First-principles data

Q: What does MACE-MPA-0 (machine-learned potential) give for a sheet of GeSSe (+1% biaxial strain in its plane) (remark: without LO-TO splitting)?
A: The top zone-centre optical mode is 298 1/cm.